Computed values

Boltzmann transport at a constant relaxation time (r2SCAN's bands fitted to HSE06's, with spin-orbit coupling) gives ordered Bi₂Te₁.₅S₁.₅ in R3m (temperature: 600, bands: hse06) a thermopower of the undoped material at 600 K of -20 μV K⁻¹.
Boltzmann transport at a constant relaxation time (r2SCAN's bands fitted to HSE06's, with spin-orbit coupling) predicts that tetradymite Bi₂Te₂S (temperature: 600, bands: hse06) has a thermopower of the undoped material at 600 K of -92 μV K⁻¹.
Boltzmann transport at a constant relaxation time (r2SCAN's bands fitted to HSE06's, with spin-orbit coupling) predicts that half-Heusler ScNiSb (temperature: 600, bands: hse06) has a thermopower of the undoped material at 600 K of 38 μV K⁻¹.
Boltzmann transport at a constant relaxation time (r2SCAN's bands fitted to HSE06's, with spin-orbit coupling) gives ScInSe₂ in R-3m (temperature: 600, bands: hse06) a thermopower of the undoped material at 600 K of 195 μV K⁻¹.